Task: estimate the AM05 result for Mg$_4$OTe$_3$ (R3m).
Answer: electron effective mass 0.21 electron masses

Q: What does DFT (LDA) give for CaNiAlSi2 (I-4m2) (on the lattice of CaPdAlSi2)?
A: The density of states within about 0.2 eV of the Fermi level is 0.264 states/eV per atom.